Calculated properties

At the r2SCAN level, Y₂CrC₂ in C2/m shows a net spin moment of 0.0 Bohr magnetons per atom.

According to HSE06, ordered Na₃Sb₀.₅P₀.₅ in P6̄m2 has a calculated VBM–CBM gap of 0.9 eV.

At the r2SCAN level, Au2Zn2Al in Pmmn shows an unscreened intraband plasma energy of 7.78 eV, an unscreened plasma energy (minimum over polarisation directions) of 6.33 eV, an energy of the lowest plasmon mode of 11.68 eV, a Q_LSP (−ε′/ε″) at 633 nm of 1.9, an absorptance averaged over the solar spectrum in the opaque limit of 20 % and a visible transmittance T_vis at a film thickness of 10 nm of 37 %.

At the r²SCAN+rVV10 level, TlSmS2 in R-3m shows an electron DOS mass mde of 3.3 m0, an effective DOS Nc (T = 300 K) of 1.5e+20 cm^-3, an energy separation to the next conduction band of 0.16 eV, a hole effective mass of 0.36 m0, a hole DOS mass mdh of 0.38 m0 and a NV (300 K) of 5.8e+18 cm^-3.

According to r2SCAN, the 193Ir Mössbauer spectrum of Ba3Ir4Si16 in I4/mmm has a δIS (Ir, rel. to Ir metal) of 0.89 mm/s.

At the r2SCAN level, Ti₂GaSb₃ in P4̄m2 shows a CIELAB lightness of 77, an a* of 1, a colour coordinate b* of -4 and a metric chroma C*ab of 4.

According to r2SCAN, BaCu₂Al in P6₃/mmc has a mean Ba Bader volume of 30.9 Å3, a mean Cu Bader volume of 22.5 Å3 and a mean Al Bader volume of 16.0 Å3.

At the r²SCAN+rVV10 level, Cs3TbTm2Te6 in C2/m shows a shortest Tm–Te bond length of 3.06 Å, a shortest Tb–Te bond length of 3.10 Å and a shortest Cs–Te bond length of 3.75 Å.

At the r2SCAN level, Ca₂Pd₃Bi₂ in C2/m shows a zz component of the Ca electric-field-gradient tensor in its principal axis system of -1.30 ×10²¹ V/m², an asymmetry parameter of the electric field gradient at Ca of 0.88, an absolute value of eQV_zz/h at the calcium nucleus of 1.28 MHz, a frequency of the uppermost Ca NQR line of 0.252 MHz, a zz component of the Bi electric-field-gradient tensor in its principal axis system of -31.2 ×10²¹ V/m² and an asymmetry parameter of the electric field gradient at Bi of 0.81.

According to r²SCAN shifted to the HSE06 gap, K₂AmTe₃O₁₂ in R3̄m has a photon energy hν at the 1 per micron onset of direct absorption of 3.29 eV, a calculated absorption edge offset above Eg of 0.06 eV, a photon energy hν at the 10 per micron onset of direct absorption of 4.55 eV, an absorption coefficient at 589 nm from direct transitions of 0.00 per μm and a photovoltaic efficiency limit of a 0.5 μm film from direct optical transitions of 2.0 %.

At the r²SCAN+rVV10 shifted to the HSE06 gap level, NaLi₂CeBi₂ in P3̄m1 shows a calculated absorption edge offset above Eg of 0.42 eV, a photon energy hν at the 10 per micron onset of direct absorption of 1.23 eV, an absorption coefficient at 589 nm from direct transitions of 51 per μm and a photovoltaic efficiency limit of a 0.5 μm film from direct optical transitions of 12.4 %.

At the HSE06 level, Fr4ZrSe4 in I-42m shows a calculated VBM–CBM gap of 3.2 eV.

At the r2SCAN level, Sc₆GeSe₃S₂ in C2/m shows an interband contribution to ε2 at 3 eV of 5.8 and an interband contribution to ε2 at 5 eV of 7.5.

At the r2SCAN level, Na₂CuRhO₄ in P2/m shows a ratio of bulk modulus to shear modulus of 1.84, a longitudinal acoustic velocity of 6.37 km s⁻¹, a transverse sound velocity of 3.58 km s⁻¹, an average sound velocity of 3.98 km s⁻¹, a θD of 542 K and a κ_min of 1.6 W/mK.

According to r2SCAN, AmPdH₃ in Pm3̄m has an Am magnetic moment of 6.30 Bohr magnetons.

According to r2SCAN, ScNi4Ga2 in Fmmm has an absolute value of eQV_zz/h at the gallium nucleus of 27.2 MHz and a frequency of the uppermost Ga NQR line of 14.5 MHz.